Compound & Space group & Theory & Polycrystalline longitudinal elastic wave velocity v$_{l}$ [km/s] & v$_{t}$ (polycrystal) [km/s] & θ$_{D}$ from the mean sound velocity [K] \\
\hline
Mg7ZnSi4 & P-43m & HSE06 & 7.234 & 4.487 & 536.7 \\